First-principles data

| Crystal | Case | Functional | Remark | ΔE_B(O 1s, initial state) with respect to the pristine-film O average [eV] | O 1s binding energy shift in the initial-state approximation, relative to the same atom without the defect [eV] |
|---|---|---|---|---|---|
| non-crystalline Ga-Zn oxide of metal composition Ga:Zn = 1:5 | O atom (bonded to 3 Zn; 3.72 Å from the defect) at interstitial H (charge -1; as H on metal; nearest metals Zn at 1.6 Å, Zn at 1.8 Å, Zn at 3.1 Å, Zn at 3.2 Å and Ga at 3.3 Å) | r2SCAN | not checked against measurements; a learned potential made the glass; usually not the lowest form at this charge; without the cell's charged background, about 0.2 eV higher per unit of positive charge; with the core hole its sign may differ | -0.47 | 0.07 |
| non-crystalline In-Zn oxide of metal composition In:Zn = 1:5 | O atom (of a hydroxyl; neighbours Zn at 1.99 Å (which has 4 O), Zn at 2.04 Å (4 O), Zn at 2.16 Å (5 O); H at 1.024 Å; 1.02 Å from the defect) at interstitial H (charge +1; as a hydroxyl; nearest metals Zn at 2.2 Å, Zn at 2.4 Å, Zn at 2.5 Å, Zn at 2.6 Å and Zn at 3.0 Å) | r2SCAN | not checked against measurements; a learned potential made the glass; includes a lasting rearrangement of the glass; without the cell's charged background, about 0.2 eV higher per unit of positive charge; with the core hole its sign may differ | 0.72 | 0.75 |
| amorphous 4:1:1 indium-gallium-zinc oxide | O atom (bonded to 3 In; 3.49 Å from the defect) at interstitial H (charge +1; as a hydroxyl; nearest metals In at 2.6 Å, In at 2.7 Å, In at 2.7 Å, In at 3.0 Å and In at 3.1 Å) | r2SCAN | not checked against measurements; a learned potential made the glass; without the cell's charged background, about 0.2 eV higher per unit of positive charge; with the core hole its sign may differ | 0.10 | 0.01 |
| non-crystalline In-Zn oxide of metal composition In:Zn = 1:3 | O atom (bonded to 2 In and 2 Zn; 3.73 Å from the defect) at an O vacancy holding one H (charge -1; as H on metal; the missing O was bonded to 3 In and 1 Zn; nearest metals Zn at 1.8 Å, In at 1.9 Å, Zn at 2.0 Å, In at 2.8 Å and In at 3.7 Å) | r2SCAN | not checked against measurements; a learned potential made the glass; it may ionize in a larger cell; metals trap two of the electrons, and in HSE06 such forms are almost never as stable as charge +1; includes a lasting rearrangement of the glass; without the cell's charged background, about 0.2 eV higher per unit of positive charge; with the core hole its sign may differ | -0.15 | -0.19 |
| amorphous Ga2O3 (a-Ga2O3) | O atom (bonded to 3 Ga; 2.64 Å from the defect) at an O vacancy with one H 3.0 Å away (charge -1; as H on metal; the missing O was bonded to 3 Ga; the metals nearest to the vacant site are Ga at 1.0 Å, Ga at 1.8 Å, Ga at 2.5 Å, Ga at 3.0 Å and Ga at 3.2 Å) | r2SCAN | not checked against measurements; a learned potential made the glass; metals trap two of the electrons; includes a lasting rearrangement of the glass; without the cell's charged background, about 0.2 eV higher per unit of positive charge; with the core hole its sign may differ | -0.40 | -0.77 |
| non-crystalline Ga-Zn oxide of metal composition Ga:Zn = 2:1 | O atom (bonded to 1 Ga and 3 Zn; to 1 Ga and 2 Zn without the defect; 2.82 Å from the defect) at an O vacancy holding one H (charge -1; as H on metal; the missing O was bonded to 3 Ga; nearest metals Ga at 1.5 Å, Ga at 1.7 Å, Ga at 2.1 Å, Zn at 3.6 Å and Ga at 3.6 Å) | r2SCAN | not checked against measurements; a learned potential made the glass; metals trap two of the electrons; without the cell's charged background, about 0.2 eV higher per unit of positive charge; with the core hole its sign may differ | -0.12 | 0.41 |
| amorphous 1:4:1 indium-gallium-zinc oxide | O atom (bonded to 2 Ga and 1 Zn; 2.92 Å from the defect) at an O vacancy (charge +2; the missing O was bonded to 3 Ga; nearest metals Ga at 2.4 Å, Ga at 2.8 Å, Ga at 2.9 Å, Ga at 3.2 Å and Ga at 3.3 Å) | r2SCAN | not checked against measurements; a learned potential made the glass; includes a lasting rearrangement of the glass; without the cell's charged background, about 0.2 eV higher per unit of positive charge; with the core hole its sign may differ | -0.21 | 0.11 |
| amorphous 5:1:3 indium-gallium-zinc oxide | O atom (bonded to 1 In, 1 Ga and 2 Zn; 2.56 Å from the defect) at an O vacancy holding one H (charge -1; as H on metal; the missing O was bonded to 2 In and 2 Zn; nearest metals In at 1.6 Å, In at 2.0 Å, Zn at 2.1 Å, Zn at 3.2 Å and Zn at 3.5 Å) | r2SCAN | not checked against measurements; a learned potential made the glass; metals trap two of the electrons, and in HSE06 such forms are almost never as stable as charge +1; without the cell's charged background, about 0.2 eV higher per unit of positive charge; with the core hole its sign may differ | 0.22 | 0.03 |
| amorphous 3:2:1 indium-gallium-zinc oxide | O atom (bonded to 1 In, 1 Ga and 1 Zn; 2.63 Å from the defect) at an O vacancy holding one H (charge +1; as H on metal; the missing O was bonded to 1 In and 2 Ga; nearest metals Ga at 1.7 Å, Ga at 2.1 Å, In at 2.5 Å, Ga at 3.0 Å and Zn at 3.6 Å) | r2SCAN | not checked against measurements; a learned potential made the glass; without the cell's charged background, about 0.2 eV higher per unit of positive charge; with the core hole its sign may differ | -0.37 | 0.07 |
| amorphous 2:1:3 indium-gallium-zinc oxide | O atom (bonded to 1 In, 1 Ga and 2 Zn; 3.76 Å from the defect) at an O vacancy with two H 3.6 and 3.9 Å away (charge +2; as one H on metal and a hydroxyl; the missing O was bonded to 1 In and 3 Zn; the metals nearest to the vacant site are Zn at 1.7 Å, Zn at 2.2 Å, Zn at 2.2 Å, In at 2.5 Å and Zn at 3.0 Å) | r2SCAN | not checked against measurements; a learned potential made the glass; without the cell's charged background, about 0.2 eV higher per unit of positive charge; with the core hole its sign may differ | 0.77 | 0.45 |
| amorphous 1:3:2 indium-gallium-zinc oxide | O atom (bonded to 3 Ga; 3.17 Å from the defect) at an O vacancy holding one H (charge -1; as H on metal; the missing O was bonded to 2 Ga and 1 Zn; nearest metals Ga at 1.5 Å, Ga at 1.7 Å, Zn at 2.3 Å, Ga at 3.2 Å and Ga at 3.3 Å) | r2SCAN | not checked against measurements; a learned potential made the glass; metals trap two of the electrons, and in HSE06 such forms are almost never as stable as charge +1; without the cell's charged background, about 0.2 eV higher per unit of positive charge; with the core hole its sign may differ | -0.12 | -0.09 |
| amorphous In-Ga oxide (In:Ga = 2:1) | O atom (bonded to 2 In and 1 Ga; to 3 In and 1 Ga without the defect; 1.70 Å from the defect) at interstitial H (charge -1; as a hydroxyl; nearest metals In at 2.6 Å, In at 2.6 Å, In at 2.6 Å, Ga at 2.8 Å and In at 2.9 Å) | r2SCAN | not checked against measurements; a learned potential made the glass; it may ionize in a larger cell; metals trap two of the electrons, and in HSE06 such forms are almost never as stable as charge +1; without the cell's charged background, about 0.2 eV higher per unit of positive charge; with the core hole its sign may differ | -0.30 | -0.83 |
| amorphous In-Ga oxide (In:Ga = 3:1) | O atom (bonded to 3 In; to 4 In without the defect; 2.37 Å from the defect) (the higher in shift of 2 such) at interstitial H (charge -1; as a hydroxyl; nearest metals In at 2.4 Å, In at 2.6 Å, In at 2.8 Å, In at 2.8 Å and In at 3.5 Å) | r2SCAN | not checked against measurements; a learned potential made the glass; it may ionize in a larger cell; metals trap two of the electrons, and in HSE06 such forms are almost never as stable as charge +1; includes a lasting rearrangement of the glass; without the cell's charged background, about 0.2 eV higher per unit of positive charge; with the core hole its sign may differ | -0.34 | -0.43 |
| amorphous In2O3 (a-In2O3) | O atom (bonded to 3 In; 3.06 Å from the defect) at an O vacancy (charge +2; the missing O was bonded to 3 In; nearest metals In at 2.3 Å, In at 2.3 Å, In at 2.6 Å, In at 3.0 Å and In at 3.5 Å) | r2SCAN | not checked against measurements; a learned potential made the glass; includes a lasting rearrangement of the glass; without the cell's charged background, about 0.2 eV higher per unit of positive charge; with the core hole its sign may differ | 0.04 | 0.16 |
| amorphous In-Ga-Zn oxide (In:Ga:Zn = 5:1:6) | O atom (bonded to 2 In and 2 Zn; 3.30 Å from the defect) at interstitial H (charge +1; as a hydroxyl; nearest metals Zn at 2.4 Å, Ga at 2.6 Å, Zn at 2.6 Å, Zn at 2.7 Å and In at 2.8 Å) | r2SCAN | not checked against measurements; a learned potential made the glass; without the cell's charged background, about 0.2 eV higher per unit of positive charge; with the core hole its sign may differ | -0.12 | -0.01 |
| amorphous 2:3:1 indium-gallium-zinc oxide | O atom (bonded to 2 In and 1 Ga; 3.02 Å from the defect) at an O vacancy (charge 0; the missing O was bonded to 3 In; nearest metals In at 1.4 Å, In at 2.1 Å, In at 2.2 Å, Ga at 3.1 Å and Zn at 3.3 Å) | r2SCAN | not checked against measurements; a learned potential made the glass; with the core hole its sign may differ | 0.22 | 0.21 |
| amorphous In-Zn oxide (In:Zn = 1:2) | O atom (bonded to 4 Zn; 2.99 Å from the defect) at an O vacancy holding one H (charge +1; as H on metal; the missing O was bonded to 2 In and 2 Zn; nearest metals Zn at 2.0 Å, In at 2.1 Å, Zn at 2.1 Å, In at 2.5 Å and Zn at 2.9 Å) | r2SCAN | not checked against measurements; a learned potential made the glass; without the cell's charged background, about 0.2 eV higher per unit of positive charge; with the core hole its sign may differ | -0.18 | 0.11 |
| amorphous In-Ga oxide (In:Ga = 1:5) | O atom (bonded to 1 In and 2 Ga; 3.28 Å from the defect) at an O vacancy (charge +2; the missing O was bonded to 3 Ga; nearest metals Ga at 1.4 Å, Ga at 2.2 Å, Ga at 2.4 Å, Ga at 3.4 Å and Ga at 3.5 Å) | r2SCAN | not checked against measurements; a learned potential made the glass; the structure isn't a minimum in HSE06; includes a lasting rearrangement of the glass; without the cell's charged background, about 0.2 eV higher per unit of positive charge; with the core hole its sign may differ | -0.08 | -0.11 |
| non-crystalline In-Zn oxide of metal composition In:Zn = 2:1 | O atom (bonded to 3 In; 3.70 Å from the defect) at an O vacancy holding two H (charge +2; as one H on metal and a hydroxyl; the missing O was bonded to 4 In; nearest metals In at 2.1 Å, In at 2.3 Å, In at 2.3 Å, In at 2.7 Å and Zn at 3.7 Å) | r2SCAN | not checked against measurements; a learned potential made the glass; without the cell's charged background, about 0.2 eV higher per unit of positive charge; with the core hole its sign may differ | 0.11 | 0.02 |
| amorphous 1:2:1 indium-gallium-zinc oxide | O atom (neighbours Ga at 1.89 Å (which has 4 O), Ga at 1.93 Å (4 O), Zn at 2.04 Å (4 O), Zn at 2.12 Å (4 O); 2.56 Å from the defect) at an O vacancy holding one H (charge +1; as H on metal; the missing O was bonded to 2 Ga and 1 Zn; nearest metals Ga at 1.7 Å, Zn at 2.2 Å, Ga at 2.9 Å, Ga at 3.0 Å and Zn at 3.3 Å) | r2SCAN | not checked against measurements; a learned potential made the glass; includes a lasting rearrangement of the glass; without the cell's charged background, about 0.2 eV higher per unit of positive charge; with the core hole its sign may differ | 1.14 | 1.25 |
| non-crystalline In-Zn oxide of metal composition In:Zn = 5:1 | O atom (bonded to 4 In; 2.13 Å from the defect) at an O vacancy (charge +2; the missing O was bonded to 4 In; nearest metals In at 2.3 Å, In at 2.7 Å, In at 2.7 Å, In at 2.9 Å and In at 3.5 Å) | r2SCAN | not checked against measurements; a learned potential made the glass; includes a lasting rearrangement of the glass; without the cell's charged background, about 0.2 eV higher per unit of positive charge; with the core hole its sign may differ | 0.64 | 0.35 |
| non-crystalline In-Ga oxide of metal composition In:Ga = 1:1 | O atom (bonded to 2 In and 2 Ga; 2.65 Å from the defect) at an O vacancy with one H 4.3 Å away (charge -1; as H on metal; the missing O was bonded to 1 In and 2 Ga; the metals nearest to the vacant site are Ga at 1.6 Å, Ga at 1.7 Å, In at 1.8 Å, Ga at 2.7 Å and Ga at 4.2 Å) | r2SCAN | not checked against measurements; a learned potential made the glass; metals trap two of the electrons, and in HSE06 such forms are almost never as stable as charge +1; without the cell's charged background, about 0.2 eV higher per unit of positive charge; with the core hole its sign may differ | 0.72 | 0.04 |
| amorphous In-Ga oxide (In:Ga = 1:2) | O atom (bonded to 1 In and 2 Ga; 2.78 Å from the defect) at interstitial H (charge +1; as a hydroxyl; nearest metals Ga at 2.4 Å, Ga at 2.5 Å, In at 2.5 Å, Ga at 2.6 Å and In at 2.8 Å) | r2SCAN | not checked against measurements; a learned potential made the glass; without the cell's charged background, about 0.2 eV higher per unit of positive charge; with the core hole its sign may differ | 0.21 | 0.12 |
| amorphous 1:3:6 indium-gallium-zinc oxide | O atom (neighbours Ga at 1.84 Å (which has 4 O), Zn at 1.91 Å (4 O), Zn at 1.96 Å (4 O); 3.57 Å from the defect) at an O vacancy holding one H (charge -1; as H on metal; the missing O was bonded to 2 Ga and 1 Zn; nearest metals Ga at 1.7 Å, Zn at 1.9 Å, Ga at 2.5 Å, Zn at 3.2 Å and Ga at 3.3 Å) | r2SCAN | not checked against measurements; a learned potential made the glass; it may ionize in a larger cell; metals trap two of the electrons, and in HSE06 such forms are almost never as stable as charge +1; without the cell's charged background, about 0.2 eV higher per unit of positive charge; with the core hole its sign may differ | -0.74 | -0.56 |
| amorphous 10:1:1 indium-gallium-zinc oxide | O atom (bonded to 2 In, 1 Ga and 1 Zn; to 3 In and 1 Ga without the defect; 2.03 Å from the defect) at an O vacancy holding two H (charge 0; as two H on metals; the missing O was bonded to 2 Ga and 1 Zn; nearest metals Ga at 1.6 Å, Ga at 2.1 Å, Zn at 2.1 Å, Ga at 3.2 Å and In at 3.5 Å) | r2SCAN | not checked against measurements; a learned potential made the glass; includes a lasting rearrangement of the glass; with the core hole its sign may differ | 0.70 | 0.48 |
| amorphous 3:1:1 indium-gallium-zinc oxide | O atom (bonded to 3 In and 1 Zn; 3.93 Å from the defect) at interstitial H (charge +1; as a hydroxyl; nearest metals In at 2.6 Å, Ga at 2.7 Å, In at 2.7 Å, In at 2.8 Å and In at 2.8 Å) | r2SCAN | not checked against measurements; a learned potential made the glass; without the cell's charged background, about 0.2 eV higher per unit of positive charge; with the core hole its sign may differ | 0.08 | 0.00 |
| amorphous InGaZnO4 (a-InGaZnO4) | O atom (bonded to 2 Ga and 1 Zn; 3.71 Å from the defect) at interstitial H (charge -1; as H on metal; nearest metals Zn at 1.6 Å, In at 1.9 Å, Zn at 2.5 Å, Ga at 3.5 Å and Ga at 3.5 Å) | r2SCAN | not checked against measurements; a learned potential made the glass; usually not the lowest form at this charge; without the cell's charged background, about 0.2 eV higher per unit of positive charge; with the core hole its sign may differ | -0.25 | -0.29 |
| amorphous 1:1:4 indium-gallium-zinc oxide | O atom (bonded to 4 Zn; 2.86 Å from the defect) at an O vacancy holding one H (charge -1; as H on metal; the missing O was bonded to 1 In and 2 Zn; nearest metals Zn at 1.6 Å, Zn at 1.8 Å, In at 1.8 Å, Zn at 2.8 Å and In at 2.9 Å) | r2SCAN | not checked against measurements; a learned potential made the glass; metals trap two of the electrons, and in HSE06 such forms are almost never as stable as charge +1; without the cell's charged background, about 0.2 eV higher per unit of positive charge; with the core hole its sign may differ | -0.24 | -0.11 |
| amorphous In-Ga-Zn oxide (In:Ga:Zn = 1:1:2) | O atom (bonded to 1 In and 2 Zn; 3.09 Å from the defect) at an O vacancy holding one H (charge -1; as H on metal; the missing O was bonded to 1 In, 1 Ga and 2 Zn; nearest metals In at 2.0 Å, Zn at 2.0 Å, Zn at 2.1 Å, Ga at 2.2 Å and Zn at 3.4 Å) | r2SCAN | not checked against measurements; a learned potential made the glass; metals trap two of the electrons, and in HSE06 such forms are almost never as stable as charge +1; without the cell's charged background, about 0.2 eV higher per unit of positive charge; with the core hole its sign may differ | -0.80 | -0.05 |
| non-crystalline Ga-Zn oxide of metal composition Ga:Zn = 5:1 | O atom (bonded to 3 Ga; 3.36 Å from the defect) at an O vacancy holding two H (charge 0; as two H on metals; the missing O was bonded to 3 Ga; nearest metals Ga at 1.7 Å, Ga at 1.9 Å, Ga at 2.3 Å, Ga at 3.3 Å and Ga at 3.4 Å) | r2SCAN | not checked against measurements; a learned potential made the glass; with the core hole its sign may differ | 0.28 | 0.00 |
| amorphous In-Ga-Zn oxide (In:Ga:Zn = 2:1:2) | O atom (bonded to 3 In and 1 Zn; 3.21 Å from the defect) (the lower in shift of 2 such) at an O vacancy with one H 2.2 Å away (charge -1; as H on metal; the missing O was bonded to 2 In and 1 Zn; the metals nearest to the vacant site are Zn at 1.7 Å, In at 2.0 Å, In at 2.4 Å, Zn at 2.9 Å and Ga at 3.5 Å) | r2SCAN | not checked against measurements; a learned potential made the glass; metals trap two of the electrons, and in HSE06 such forms are almost never as stable as charge +1; without the cell's charged background, about 0.2 eV higher per unit of positive charge; with the core hole its sign may differ | 0.13 | 0.22 |